Computed values

crystal & symmetry & method & shear modulus [GPa] & Young's modulus E [GPa] \\
\hline
Hf-Rh-Cu compound HfRhCu$_{2}$ & #139 & r2SCAN & 61 & 164 \\